First-principles data

HSE06 run on 3C-carborundum, Mn substitutional on Si, 3C polytype, charge +1, spin 1, about Td symmetry, nucleus: Mn with 4 C at 1.92 Å, part of the defect and with the most spin (remark: transition-metal guests' couplings missed their lab check; may be spin-contaminated; the orbital term is left out, and may be large) finished: isotropic ⁵⁵Mn hyperfine coupling a = -65.5 MHz, axial ⁵⁵Mn hyperfine coupling b (A∥ = a + 2b) = 0.00 MHz
HSE06 run on β-gallium sesquioxide in C2/m, Mn substitutional on Ga, charge -1, spin 5/2, on the Ga site with 6 O at a mean 2.00 Å, about Cs symmetry, nucleus: Mn with 6 O at 2.06 to 2.25 Å, part of the defect and with the most spin (remark: transition-metal guests' couplings missed their lab check; the orbital term is left out, and may be large) finished: isotropic ⁵⁵Mn hyperfine coupling a = -157 MHz, axial ⁵⁵Mn hyperfine coupling b (A∥ = a + 2b) = -1.02 MHz
PBEsol on HSE06 geometries run on wurtzite gallium mononitride, In substitutional on Ga paired with a Mn substitutional on Ga, charge +1, spin 3/2, about C1 symmetry, nucleus: Mn with 4 N at 1.86 to 1.93 Å, part of the defect and with the most spin (remark: transition-metal guests' couplings missed their lab check; the orbital term is left out, and may be large) finished: isotropic ⁵⁵Mn hyperfine coupling a = -82.0 MHz, axial ⁵⁵Mn hyperfine coupling b (A∥ = a + 2b) = -23.0 MHz
r2SCAN on HSE06 geometries run on hafnium zirconate (HfZrO4) in Pc, Mn substitutional on Hf, polar orthorhombic phase, Hf and Zr in alternate (001) planes, charge -2, spin 5/2, about C1 symmetry, nucleus: Mn with 6 O at 2.09 to 2.34 Å, part of the defect and with the most spin (remark: transition-metal guests' couplings missed their lab check; the orbital term is left out, and may be large) finished: isotropic ⁵⁵Mn hyperfine coupling a = -133 MHz, axial ⁵⁵Mn hyperfine coupling b (A∥ = a + 2b) = 0.88 MHz
PBEsol on HSE06 geometries run on zinc-blende SiGe in F-43m, Mn on Si's site, an ordered alloy, charge -2, spin 5/2, about Td symmetry, nucleus: Mn with 4 Ge at 2.46 Å, part of the defect and with the most spin (remark: transition-metal guests' couplings missed their lab check; the orbital term is left out, and may be large) finished: isotropic ⁵⁵Mn hyperfine coupling a = -30.0 MHz, axial ⁵⁵Mn hyperfine coupling b (A∥ = a + 2b) = 0.00 MHz
DD-PBE0 on HSE06 geometries run on boron nitride (BN) in F-43m, Mn substitutional on B, charge 0, spin 2, about D2d symmetry, nucleus: Mn with 4 N at 1.81 to 1.82 Å, part of the defect and with the most spin (remark: transition-metal guests' couplings missed their lab check; the ground state is unsure; the orbital term is left out, and may be large) finished: isotropic ⁵⁵Mn hyperfine coupling a = -75.6 MHz, axial ⁵⁵Mn hyperfine coupling b (A∥ = a + 2b) = 10.7 MHz